Task: estimate the LDA result for a Nb atom occupying a Sn lattice site (Nb_Sn) in D019 SnTi3 (site fraction 1/6) (remark: doubtful: it includes the strain energy of another functional's geometry).
Answer: substitution energy 2.12 eV

Q: What does PBEsol give for a neutral missing Ni atom (v_Ni) in hexagonal Ni3Pt3Hf2 (P63/mmc, No. 194) (simulation box of 48 atoms)?
A: The near-Fermi-level density of states (DOS, window half-width ≈ 0.4 eV) is 0.236 states/eV per atom.